When LaMnSi2 in Cmcm is calculated with DFT (PBEsol), the heat of formation is -0.63 eV atom⁻¹.
We ran r2SCAN+rVV10 on Ag2CdSiTe3Se in P1 and found that its B_0 is 43 GPa.